DFT results

With r2SCAN+rVV10, we obtain for Pm-3n Nb3Te(100) on a P-1 HfZrO4(001) [baddeleyite (001)] substrate (remark: this method failed a lab check: work of separation) an interfacial work of separation of 2.54 J/m^2.

Calculations on Pm-3m K3AuO(110) covered by F-43m CdSe(110), lattice match 2 with r2SCAN+rVV10 with HSE06 band edges yield a valence band discontinuity ΔEv (positive if higher in CdSe) of -0.931 eV and a conduction band discontinuity ΔEc (positive if higher in CdSe) of -0.948 eV.

Calculations on the a-Al2O3–IrRe interface with DFT-r2SCAN (remark: a learned potential made the glass) yield a Φm of the separated electrode of 4.90 eV and an unrelaxed W_sep of 1.76 J/m^2.

With r2SCAN+rVV10, we obtain for CsLaCdSe3 [Cmcm] a volume of 33 Å³ per atom.

With r2SCAN+rVV10, we obtain for P4/mmm FeNi(001) on an I4/m Nb5Te4(100) substrate an interfacial work of separation of 1.31 J/m^2, a shortest interatomic distance across the interface of 2.45 Å and a CPD of 0.416 eV.

With a dielectric-dependent hybrid+SOC, we obtain for a BaGe0.5Sn0.5O3/SrTi0.5Hf0.5O3 heterostructure, (001) orientation, at the in-plane lattice constant of BaGe0.5Sn0.5O3 a valence band discontinuity ΔEv (positive if higher in BaGe0.5Sn0.5O3) of -0.0286 eV, a calculated band gap Eg of BaGe0.5Sn0.5O3 of 2.04 eV and a calculated band gap Eg of SrTi0.5Hf0.5O3 of 4.65 eV.

Calculations on Ni3Te2 [P21/m] with r2SCAN+rVV10 yield a volumetric mass density of 8.44 g cm⁻³, an E_compound − E_competing phases of 9 meV atom⁻¹, a cohesive energy Ec of 4.11 eV per atom and an electronic density of states at the Fermi level N(EF) of 0.77 per eV per atom.

With r2SCAN with HSE06 band edges, we obtain for the a-Al2O3–Ta3Tl interface (remark: a learned potential made the glass; doubtful) a hole barrier height of 4.39 eV.

Calculations on Fm-3m LaH2(110) on Fm-3m PbTe(110), fit 2 with r2SCAN+rVV10 (remark: this method failed a lab check: work of separation) yield an interfacial work of separation of 1.10 J/m^2.

Calculations on monolayer WTeSe stacked on monolayer MoSeS with HSE06 with r2SCAN's spin-orbit shift yield a calculated band gap Eg of MoSeS of 1.94 eV and a calculated band gap Eg of WTeSe of 1.49 eV.

Calculations on Pm-3m VRh3(110) on a R-3m AgScO2(01-12) substrate with r2SCAN+rVV10 yield a shortest interatomic distance across the interface of 1.78 Å and an interface dipole potential step ΔV of 0.653 eV.

With r2SCAN+rVV10, we obtain for Sr3Al2P4 [C2/c] a B0 of 57 GPa.